methylated amorphous SiO2 (a model of SiOCH), with 2.8 Si-CH3 and 1.4 OH per nm², carrying the product of O-H* + Ru(EtCp)(dmpd) → O-Ru(EtCp)* + Hdmpd, reaction Ru(EtCp)* + H2 → RuH(EtCp)* + H* (with that H on an atom that held the fragment), 1.45 nm² cell | HSE06-D3(BJ)//r2SCAN+rVV10 (remark: not checked against measurements; one patch of a glass that a learned potential made; the precursor's own reaction is doubtful; the slab may have a lower form) | activation barrier (from the adsorbed state): 0.94 eV | transition-state energy (relative to the separated reactants): 0.40 eV | reaction energy (from the separated reactants to the adsorbed products): 0.29 eV
diamond cubic Si [Fd-3m], Ge on Si's site next to a vacancy of Si, in its lowest form at each charge | HSE06 (remark: the spin is unsure) | lowest principal value of the elastic dipole (positive if it expands the crystal) (charge -1, Fermi level at the valence band top): -23.2 eV | middle principal value of the elastic dipole (positive if it expands the crystal) (charge -1, Fermi level at the valence band top): -8.8 eV | highest principal value of the elastic dipole (positive if it expands the crystal) (charge -1, Fermi level at the valence band top): -2.0 eV